Calculated properties

LuSe4U (Imm2); r2SCAN meta-GGA; density 8.29 g/cm³; energy above competing phases 49 meV/atom; cohesive energy 4.94 eV/atom; states at Fermi level 0.36 per eV per atom
Fe2NiPd (P4/mmm); DFT (PBE); magnetic moment 1.64 μB per atom